## SrYPt4Si4 (P4mm)
DFT-r2SCAN results
calculated VBM–CBM gap: 0.00 eV

## tetragonal Ce4P5Pa (I4/m, no. 87)
DFT-HSE06 results
calculated VBM–CBM gap: 0.00 eV

## triclinic Au3Cu3Zn8 (P-1, no. 2)
DFT-r2SCAN results
calculated VBM–CBM gap: 0.00 eV

## hexagonal Ru7Ta (P-6m2, no. 187)
DFT-r2SCAN results
calculated VBM–CBM gap: 0.00 eV

## monoclinic Nb2SnTe4 (P21/c, no. 14)
DFT-HSE06 results
calculated VBM–CBM gap: 0.15 eV

## ZnUO4 (Cmmm)
DFT-HSE06 results
calculated VBM–CBM gap: 3.68 eV

## Ag2VO2(AsO4) (P-1)
GW (G₀W₀@r²SCAN) results
calculated VBM–CBM gap: 3.16 eV

## CH2ClF (P21)
DFT-HSE06 results
calculated VBM–CBM gap: 7.76 eV

## rhombohedral IrNiSr2Zn6 (R-3m, no. 166)
DFT-r2SCAN results
calculated VBM–CBM gap: 0.00 eV

## La4Co3CrO12 (P-1)
DFT-HSE06 results
calculated VBM–CBM gap: 2.26 eV

## orthorhombic FMn3O5 (Pmn21, no. 31)
r²SCAN+U results
calculated VBM–CBM gap: 0.00 eV

## rhombohedral Am7O12 (R-3, no. 148)
DFT-r2SCAN results
calculated VBM–CBM gap: 0.00 eV

## orthorhombic BiO4Sr2 (Pbam, no. 55)
DFT-r2SCAN results
calculated VBM–CBM gap: 0.00 eV

## rhombohedral Cs3NbS3Te (R3m, no. 160)
DFT-HSE06 results
calculated VBM–CBM gap: 3.07 eV

## orthorhombic Ba3Ga2GeSn (Imm2, no. 44)
DFT-r2SCAN results
calculated VBM–CBM gap: 0.00 eV

## SrMn3Br8 (R-3m)
DFT-HSE06 results
calculated VBM–CBM gap: 4.47 eV

## trigonal Al2Cl8InLi (P-3m1, no. 164)
DFT-HSE06 results
calculated VBM–CBM gap: 5.34 eV

## tetragonal O7Pu2Rb2Sr (I4/mmm, no. 139)
DFT-HSE06 results
calculated VBM–CBM gap: 2.33 eV

## monoclinic Cl4OsY4 (C2/c, no. 15)
DFT-HSE06 results
calculated VBM–CBM gap: 1.29 eV

## rhombohedral BaFe2Nb2O24P6 (R3, no. 146)
r²SCAN+U results
calculated VBM–CBM gap: 3.04 eV

## orthorhombic BiEu2FeO7 (Imma, no. 74)
DFT-HSE06 results
calculated VBM–CBM gap: 0.99 eV

## tetragonal AlAu4Cu2 (I4/mmm, no. 139)
DFT-r2SCAN results
calculated VBM–CBM gap: 0.00 eV

## tetragonal Ba2Cr2F11K (I4/mmm, no. 139)
DFT-HSE06 results
calculated VBM–CBM gap: 5.88 eV

## rhombohedral C2MgO6Tl2 (R-3, no. 148)
DFT-HSE06 results
calculated VBM–CBM gap: 3.59 eV

## orthorhombic NiSn3Y (Pbcm, no. 57)
DFT-r2SCAN results
calculated VBM–CBM gap: 0.00 eV

## C8H8CuN14O4 (P21/c)
DFT-HSE06 results
calculated VBM–CBM gap: 4.40 eV

## orthorhombic Ag5BiS4 (Pmmn, no. 59)
DFT-HSE06 results
calculated VBM–CBM gap: 0.77 eV

## triclinic C14H14F6N2O6S2 (P-1, no. 2)
DFT-HSE06 results
calculated VBM–CBM gap: 3.99 eV

## AgV2S4 (P3m1)
r²SCAN+rVV10 results
calculated VBM–CBM gap: 0.00 eV

## monoclinic CrRhTe4 (P2/m, no. 10)
DFT-HSE06 results
calculated VBM–CBM gap: 0.00 eV

## ZrTaFeRu (P4mm)
DFT-r2SCAN results
calculated VBM–CBM gap: 0.00 eV

## triclinic Nb6Ta2W (P-1, no. 2)
DFT-r2SCAN results
calculated VBM–CBM gap: 0.00 eV